Calculations on cubic LiSr2MnH6 in No. 225 (share: 20) with PBE0 with 20% exact exchange yield a band gap by PBE0 with 20% exact exchange of 3.47 eV.